DFT results

InGa7PAs7 (Cm), +3% biaxial strain in the (001) plane
functional: PBE
volume: 25.1 Å³/atom

InCuOTe (Pmm2), constrained to the ScCuOTe lattice
functional: PBEsol
mean distance to the nearest neighbour: 2.158 Å
mean distance from the In site to its 2 nearest neighbours: 2.099 Å

Cs4ZnPAs (R3m)
functional: r2SCAN
density: 3.739 g/cm³
mean distance to the nearest neighbour: 3.048 Å
lattice constant a: 6.227 Å
lattice constant c: 27.89 Å
mean distance from the Cs site to its first shell of neighbours: 4.003 Å

Dy3Ni2Sn3 (Cmcm)
functional: PBE
formation energy: -0.68 eV/atom